DFT results

Crystal  Space group  System  Theory  Remark  Result
CCuMn2  R-3m  -  AM05  -  density of electronic states g(E) within roughly 0.2 eV on either side of the Fermi level 0.606 states/eV per atom; mean Fermi speed 2.803 10⁵ m/s; spin polarization near the Fermi level -10.83 %; maximum atom-resolved spin moment 2.429 Bohr magnetons
C4Nb3Ti3  P3m1  -  r2SCAN  -  density of electronic states g(E) within roughly 0.2 eV on either side of the Fermi level 0.592 states/eV per atom
Ti2Rh4Ni2B  I4/mmm  +2% uniaxial strain along [110]  r2SCAN  -  density of electronic states g(E) within roughly 0.2 eV on either side of the Fermi level 0.646 states/eV per atom; elastic strain energy 3.543 meV per atom; uniaxial stress (tension positive) 4.526 GPa
AlTa5  Cmmm  [010] axis strained by +2.25%, remaining dimensions unchanged  LDA  -  density of electronic states g(E) within roughly 0.2 eV on either side of the Fermi level 0.988 states/eV per atom
Ni2Pt2Rh  C2/m  -  r2SCAN  -  density of electronic states g(E) within roughly 0.2 eV on either side of the Fermi level 1.014 states/eV per atom; spin polarization near the Fermi level -41.64 %; maximum atom-resolved spin moment 0.925 Bohr magnetons
Pt2Mg3  P-3m1  -  vdW-DF2  -  density of electronic states g(E) within roughly 0.2 eV on either side of the Fermi level 0.378 states/eV per atom; isotropic shear modulus μ (Hill approximation) 31.56 GPa; E_Hill 83.02 GPa; elastic stiffness c11 114.6 GPa; elastic stiffness c12 54.46 GPa; elastic stiffness c13 53.52 GPa
MnNi3Sc2  Cmmm  +1.6% axial strain in the [001] direction  WC  -  density of electronic states g(E) within roughly 0.2 eV on either side of the Fermi level 0.729 states/eV per atom; spin polarization near the Fermi level -27.53 %; maximum atom-resolved spin moment 3.323 Bohr magnetons
BiIn4S3  I4/mmm  at 6 GPa  HSE06  -  density of electronic states g(E) within roughly 0.2 eV on either side of the Fermi level 0.292 states/eV per atom
Si6TaV2  C222  under biaxial strain of +1.5% in the (001) plane  r2SCAN+rVV10  -  density of electronic states g(E) within roughly 0.2 eV on either side of the Fermi level 0.425 states/eV per atom
CoMgMn2  F-43m  -  SOGGA  not the ground state  density of electronic states g(E) within roughly 0.2 eV on either side of the Fermi level 0.731 states/eV per atom; mean Fermi speed 1.518 10⁵ m/s; spin polarization near the Fermi level 22.91 %; isotropic shear modulus μ (Hill approximation) 30.76 GPa; E_Hill 85.63 GPa; elastic stiffness c11 144.6 GPa
MgPd2SrZn  I-4m2  -  TM  -  density of electronic states g(E) within roughly 0.2 eV on either side of the Fermi level 0.369 states/eV per atom
Ni7Cu2  P-31m  -  PBEsol  -  density of electronic states g(E) within roughly 0.2 eV on either side of the Fermi level 1.486 states/eV per atom; spin polarization near the Fermi level -74.30 %; isotropic shear modulus μ (Hill approximation) 93.56 GPa; E_Hill 245.2 GPa; elastic stiffness c11 371.4 GPa; elastic stiffness c12 150.7 GPa
MnIrCoPb  F-43m  -  PBEsol+SOC  -  density of electronic states g(E) within roughly 0.2 eV on either side of the Fermi level 0.342 states/eV per atom; maximum atom-resolved spin moment 3.495 Bohr magnetons; largest orbital moment magnitude on any atom 0.057 Bohr magnetons
NbS5TeW2  P3m1  -  HSE06+D3(BJ)  -  density of electronic states g(E) within roughly 0.2 eV on either side of the Fermi level 0.223 states/eV per atom; isotropic shear modulus μ (Hill approximation) 53.23 GPa; E_Hill 128.9 GPa; elastic stiffness c11 246.8 GPa; elastic stiffness c12 55.36 GPa; elastic stiffness c13 16.78 GPa
MoPd4Ag  Pmmm  +2.4% biaxial strain in the (010) plane  WC  -  density of electronic states g(E) within roughly 0.2 eV on either side of the Fermi level 0.598 states/eV per atom
Hf2Te6Ti  C2/m  -  MGGAC  -  density of electronic states g(E) within roughly 0.2 eV on either side of the Fermi level 0.249 states/eV per atom
VNi  P4/mmm  -1% uniaxial strain along [001]  TM  -  density of electronic states g(E) within roughly 0.2 eV on either side of the Fermi level 0.947 states/eV per atom; mean Fermi speed 3.617 10⁵ m/s; elastic strain energy 1.257 meV per atom; uniaxial stress (tension positive) -2.913 GPa
Ag2AuPt  R-3m  -2.4% axial strain in the [0001] direction  BEEF-vdW  -  density of electronic states g(E) within roughly 0.2 eV on either side of the Fermi level 0.345 states/eV per atom; mean Fermi speed 9.461 10⁵ m/s
V6PdGa  Pm-3  -  TM  doubtful: the cell isn't fully relaxed  density of electronic states g(E) within roughly 0.2 eV on either side of the Fermi level 1.583 states/eV per atom; spin polarization near the Fermi level 10.27 %; maximum atom-resolved spin moment 0.116 Bohr magnetons
Ba5Cd  C2/m  -  PBEsol  -  density of electronic states g(E) within roughly 0.2 eV on either side of the Fermi level 1.290 states/eV per atom; isotropic shear modulus μ (Hill approximation) 8.07 GPa; E_Hill 19.36 GPa; Hill-averaged Poisson ratio 0.199; aggregate compressional wave velocity V_P 2.209 km s⁻¹; S-wave velocity of the polycrystalline material 1.354 km s⁻¹
AgCrZr2  P4/mmm  under biaxial strain of +1% in the (001) plane  r2SCAN  -  density of electronic states g(E) within roughly 0.2 eV on either side of the Fermi level 0.943 states/eV per atom; mean Fermi speed 3.198 10⁵ m/s; elastic strain energy 1.393 meV per atom; average in-plane stress (tensile positive) 0.896 GPa
CuHfSi  P6_3/mmc  -  optB86b-vdW  -  density of electronic states g(E) within roughly 0.2 eV on either side of the Fermi level 0.375 states/eV per atom
AcClFeO6  P312  -  MGGAC  doubtful: the average over energy may be far from the value at the Fermi level itself, and can even change the other way  density of electronic states g(E) within roughly 0.2 eV on either side of the Fermi level 0.217 states/eV per atom
MoO6TaV2  R3  under biaxial strain of -0.8% in the (0001) plane  LDA  -  density of electronic states g(E) within roughly 0.2 eV on either side of the Fermi level 0.490 states/eV per atom; spin polarization near the Fermi level 69.08 %; maximum atom-resolved spin moment 1.429 Bohr magnetons
Sr2Pd2Al  Fdd2  +2% biaxial strain in the (001) plane, other dimensions held  PBEsol  -  density of electronic states g(E) within roughly 0.2 eV on either side of the Fermi level 0.541 states/eV per atom; elastic strain energy 6.899 meV per atom; average in-plane stress (tensile positive) 2.478 GPa
Y2AuMg  Fm-3m  -  SCAN  -  density of electronic states g(E) within roughly 0.2 eV on either side of the Fermi level 0.690 states/eV per atom; mean Fermi speed 4.134 10⁵ m/s
Mo3CrN4  R-3m  -  r2SCAN  doubtful  density of electronic states g(E) within roughly 0.2 eV on either side of the Fermi level 0.478 states/eV per atom; maximum atom-resolved spin moment 2.801 Bohr magnetons
Al4Fe5In  P4/mmm  -  BLYP  -  density of electronic states g(E) within roughly 0.2 eV on either side of the Fermi level 1.142 states/eV per atom; spin polarization near the Fermi level -58.36 %; maximum atom-resolved spin moment 1.872 Bohr magnetons
CoIrRu4  P3m1  -2.4% axial strain in the [11-20] direction  r2SCAN  -  density of electronic states g(E) within roughly 0.2 eV on either side of the Fermi level 0.851 states/eV per atom; spin polarization near the Fermi level 1.09 %; maximum atom-resolved spin moment 1.830 Bohr magnetons
Rh3PtCu4  P2/m  -  PBEsol+SOC  -  density of electronic states g(E) within roughly 0.2 eV on either side of the Fermi level 0.923 states/eV per atom
Ag8Ta  I4/mmm  at 2 GPa  rMS-RPBEl  -  density of electronic states g(E) within roughly 0.2 eV on either side of the Fermi level 0.390 states/eV per atom
Au4LaPb3  P4/mmm  -  HSE06  doubtful  density of electronic states g(E) within roughly 0.2 eV on either side of the Fermi level 0.290 states/eV per atom